{"formula": "Al3RhLa3Ge2 (10-10) surface", "sg": "P-62m, hexagonal", "case": "12.5 Å slab", "xc": "GGA-PBEsol", "surface energy [J/m2]": 1.09}
{"formula": "Zn3Sr (100) surface", "sg": "Pmmn, orthorhombic", "case": "8.6 Å slab", "xc": "GGA-PBEsol", "surface energy [J/m2]": 0.86}
{"formula": "SnOsNbLi (110) surface", "sg": "F-43m, cubic", "case": "6.7 Å slab", "xc": "PET-MAD-S 1.6 (machine-learned potential)", "surface energy [J/m2]": 1.64}
{"formula": "ZnCdSeTe (010) surface", "sg": "Cc, monoclinic", "case": "4.3 Å slab", "xc": "HSE", "surface energy [J/m2]": 0.21}